We ran r2SCAN+rVV10 on BiTe in P-3m1 and found that its square root of the per-axis mean-square displacement (MSD) of Bi at 298 K is 0.122 Å and its square root of the per-axis mean-square displacement (MSD) of Te at 298 K is 0.108 Å.
We ran r2SCAN+rVV10 on LiSrSb in Pnma and found that its square root of the per-axis mean-square displacement (MSD) of Li at 298 K is 0.141 Å, its square root of the per-axis mean-square displacement (MSD) of Sr at 298 K is 0.105 Å and its square root of the per-axis mean-square displacement (MSD) of Sb at 298 K is 0.095 Å.
When βII-Li$_{3}$VO$_{4}$ is calculated with r²SCAN, the square root of the per-axis mean-square displacement (MSD) of Li at 298 K is 0.112 Å, the square root of the per-axis mean-square displacement (MSD) of V at 298 K is 0.077 Å and the square root of the per-axis mean-square displacement (MSD) of O at 298 K is 0.095 Å.
We ran r²SCAN on Mn$_{2}$Al$_{3}$ in P4$_{1}$32 and found that its square root of the per-axis mean-square displacement (MSD) of Mn at 298 K is 0.073 Å and its square root of the per-axis mean-square displacement (MSD) of Al at 298 K is 0.081 Å.
We ran r2SCAN+U on Rb$_{2}$MnU$_{3}$O$_{11}$ in R$\bar{3}$c and found that its square root of the per-axis mean-square displacement (MSD) of Rb at 298 K is 0.106 Å, its square root of the per-axis mean-square displacement (MSD) of Mn at 298 K is 0.087 Å, its square root of the per-axis mean-square displacement (MSD) of U at 298 K is 0.064 Å and its square root of the per-axis mean-square displacement (MSD) of O at 298 K is 0.095 Å.
When InSnMoO$_{6}$ in P4$_{2}$nm is calculated with r2SCAN+U, the square root of the per-axis mean-square displacement (MSD) of In at 298 K is 0.063 Å, the square root of the per-axis mean-square displacement (MSD) of Sn at 298 K is 0.057 Å, the square root of the per-axis mean-square displacement (MSD) of Mo at 298 K is 0.054 Å and the square root of the per-axis mean-square displacement (MSD) of O at 298 K is 0.075 Å.
We ran r²SCAN on CeCr$_{2}$Al$_{20}$ in Fd$\bar{3}$m and found that its square root of the per-axis mean-square displacement (MSD) of Ce at 298 K is 0.070 Å, its square root of the per-axis mean-square displacement (MSD) of Cr at 298 K is 0.066 Å and its square root of the per-axis mean-square displacement (MSD) of Al at 298 K is 0.089 Å.
We ran r²SCAN on CaNi$_{2}$Si in P6$_{3}$/mmc and found that its square root of the per-axis mean-square displacement (MSD) of Ca at 298 K is 0.102 Å, its square root of the per-axis mean-square displacement (MSD) of Ni at 298 K is 0.081 Å and its square root of the per-axis mean-square displacement (MSD) of Si at 298 K is 0.086 Å.
We ran r²SCAN on Sc$_{3}$PbC in Pm$\bar{3}$m and found that its square root of the per-axis mean-square displacement (MSD) of Sc at 298 K is 0.073 Å, its square root of the per-axis mean-square displacement (MSD) of Pb at 298 K is 0.075 Å and its square root of the per-axis mean-square displacement (MSD) of C at 298 K is 0.068 Å.
We ran r2SCAN+rVV10 on Y$_{4}$GeTe$_{4}$ in C2/m and found that its square root of the per-axis mean-square displacement (MSD) of Y at 298 K is 0.089 Å, its square root of the per-axis mean-square displacement (MSD) of Ge at 298 K is 0.082 Å and its square root of the per-axis mean-square displacement (MSD) of Te at 298 K is 0.093 Å.
We ran r²SCAN on Fe5Si in P-3m1 and found that its square root of the per-axis mean-square displacement (MSD) of Fe at 298 K is 0.068 Å and its square root of the per-axis mean-square displacement (MSD) of Si at 298 K is 0.083 Å.
When La$_{2}$ReO$_{5}$ in I4/m is calculated with r²SCAN, the square root of the per-axis mean-square displacement (MSD) of La at 298 K is 0.071 Å, the square root of the per-axis mean-square displacement (MSD) of Re at 298 K is 0.059 Å and the square root of the per-axis mean-square displacement (MSD) of O at 298 K is 0.084 Å.